N2ScTi [Fd-3m, cubic] by r2SCAN => total magnetic moment per atom 0.00 μB/atom
Be4GeRh [F-43m, cubic] by r2SCAN => total magnetic moment per atom 0.00 μB/atom
CuF3 [R-3c, rhombohedral] by PBE => total magnetic moment per atom 0.00 μB/atom
HfK2O3 [Immm, orthorhombic] by r2SCAN => total magnetic moment per atom 0.00 μB/atom